- Ag16In15TaTe24Se8 (space group P1): r2SCAN+rVV10 mean atomic volume 31.8 Å³/atom
- polar orthorhombic HfO₂ (space group Pca2₁, #29): the study of doping limits (r2SCAN, against HSE06's band edges) EC − EF at the n-type doping limit 0.37 eV, p-type Fermi level limit above Ev 0.96 eV
- MoBe (space group Cmcm), (111) surface: r²SCAN electron work function 4.81 eV
- orthorhombic BeSiN₂ (space group Pna2₁, #33), carriers: holes: HSE06 with spin-orbit coupling where it matters, averaged at 300 K avg. mh* at the HSE06 level 1.42 m_e